{"formula": "hexagonal LaScAl6", "sg": "P-6m2", "xc": "r²SCAN", "nearest neighbours (Al–Al) [Å]": 2.68, "nearest neighbours (Sc–Al) [Å]": 3.05, "nearest neighbours (La–Al) [Å]": 3.11}
{"formula": "monoclinic SrAuIn2", "sg": "P21/m", "xc": "r²SCAN", "nearest neighbours (Au–In) [Å]": 2.72, "nearest neighbours (Sr–Au) [Å]": 3.22}
{"formula": "monoclinic C16H21NO2", "sg": "P21", "xc": "r2SCAN+rVV10", "nearest neighbours (C–H) [Å]": 1.08, "nearest neighbours (C–O) [Å]": 1.21, "nearest neighbours (C–C) [Å]": 1.39, "nearest neighbours (C–N) [Å]": 1.46}
{"formula": "orthorhombic Ca5Ge2As2", "sg": "Cmce", "xc": "r2SCAN+rVV10", "nearest neighbours (Ge–Ge) [Å]": 2.42, "nearest neighbours (Ca–As) [Å]": 2.96}